Calculated properties

HfTaPt10 in C2/m, -3% biaxial strain in the (001) plane / CHGNet 0.3.0 (machine-learned potential) / strain energy per atom: 8.694 meV per atom / average in-plane stress (tensile positive): -3.133 GPa
SrB2SiO6 in R-3 / DFT-PBEsol / volume: 10.1 Å3/atom